Calculations on tetragonal Al₂AgCo [P4/mmm] (-3% biaxial strain in the (001) plane) with r2SCAN yield a near-Fermi-level density of states (DOS, window half-width ≈ 0.2 eV) of 0.279 states/eV per atom, a Fermi velocity averaged over the Fermi surface of 7.338 10⁵ m/s, a spin polarization P close to the Fermi level of 30.87 % and a largest atomic spin magnetic moment of 0.566 μB.

Calculations on a two-dimensional structure of GaSnSbTe₄ with r2SCAN (remark: doubtful) yield a workfunction of 4.70 eV.

With PBE, we obtain for 2H-elemental silver a c-axis resistivity scaling figure of merit (ρ0λ) of 8.973 10⁻¹⁶ Ω m².

Calculations on MnS2 [Pnma] with PBEsol yield a lattice parameter a of 11.45 Å, a b lattice parameter of 3.261 Å, a c lattice constant of 5.021 Å, a density of 4.219 g cm⁻³, a mean NN distance of 2.246 Å and a shortest S–X distance (X in the first shell) of 2.219 Å. In the lab, MnS2 (hauerite, Pa-3) shows a density of 3.5 g/cm³ (specific gravity of mineral).

Calculations on Ta2Ru2IrCo3 [C2/m] (+1.5% biaxial strain in the (001) plane) with PBEsol yield a lattice parameter a of 9.233 Å, a b lattice parameter of 5.405 Å, a c lattice constant of 5.296 Å, a density of 14.39 g cm⁻³, a mean NN distance of 2.648 Å and a shortest Ru–X distance (X in the first shell) of 2.648 Å.

With PBEsol, we obtain for tetragonal Co₆WTa [P4/mmm] (-3.6% biaxial strain in the (001) plane) a near-Fermi-level density of states (DOS, window half-width ≈ 0.2 eV) of 1.002 states/eV per atom, a ΔE vs. the undeformed cell of 48.72 meV per atom and a mean in-plane normal stress in the tension-positive convention of -19.82 GPa.

Calculations on monoclinic InBAl₂Sb₄ [Pm] with LDA yield a compression modulus of 61 GPa.

Calculations on orthorhombic NiSi (nickel monosilicide) [Pmmn] with PBEsol yield an enthalpy of formation of -0.55 eV atom⁻¹. In experiments on NiSi (Pnma), the formation enthalpy is -20.5 kcal/mol (298 K).